Calculated properties

## adlayer of MoCp on Mo(111), 1.2 nm² cell
rev-vdW-DF2 results
work function (0.8 per nm²): 3.96 eV
mean Bader charge per adsorbate (0.8 per nm²): -0.09 e
work function (1.7 per nm²): 3.80 eV
mean Bader charge per adsorbate (1.7 per nm²): -0.14 e
work function (2.5 per nm²): 3.63 eV
mean Bader charge per adsorbate (2.5 per nm²): -0.38 e

## RuAl(110) + 4.0 S/nm² (adsorbed on the bare surface), 1.00 nm² cell
rev-vdW-DF2//r²SCAN+rVV10 results
remark: r2SCAN+rVV10 missed its lab check on level shifts; r2SCAN+rVV10's magnetism here may be an artefact
work function: 5.24 eV
change in work function from the unmodified surface: 0.31 eV

## Ru(0001)-(2×2)-O (0.25 ML, hcp sites), inhibitor layer of (dimethylamino)trimethylsilane (bound by SiMe3(NMe2) → SiC3H9* + C2H6N*), 1.76 nm² cell, 0.6 molecules per nm²
r²SCAN+rVV10 results
work function: 4.27 eV

## Cu (space group Fm-3m), free-standing 0.72 nm thick (100) film, 4 atomic layers, with 7.8 H atoms/nm² adsorbed in an ordered layer on the top face
PBEsol on rescaled r²SCAN geometries results
remark: this method missed its lab check on elements' work functions
work function (mean of the top and bottom faces): 4.71 eV

## O-substituted TiN(100) (2.8 N per nm² replaced, starting from the bare surface), 0.71 nm² cell
r²SCAN+rVV10 results
work function: 2.61 eV
change in work function from the unmodified surface: -0.19 eV

## layer of adsorbed CN on silicon-terminated CoSi2 (111), 1.12 nm² cell
rev-vdW-DF2 results
remark: the surface itself rearranges; at best metastable in rev-vdW-DF2; lies above a mixture of thinner and denser layers in rev-vdW-DF2
work function (12.6 per nm²): 8.44 eV
mean Bader charge per adsorbate (12.6 per nm²): -0.88 e

## NiAl (nickel monoaluminide) (space group Pm-3m, No. 221), freestanding 3.04-nm-thick (110)-oriented thin film, 15 atomic layers, with 8.6 H atoms/nm² adsorbed in an ordered layer on the top face
RPBE on rescaled r²SCAN geometries results
remark: this method missed its lab check on elements' work functions
work function (mean of the top and bottom faces): 4.45 eV

## initially bare Al(100), after adsorbing 9.4 F per nm², 1.27 nm² cell
RPBE//r²SCAN+rVV10 results
remark: a rebuilt layer, which a real surface needn't reach; r2SCAN+rVV10 missed its lab check on level shifts
work function: 5.42 eV
change in work function from the unmodified surface: 1.19 eV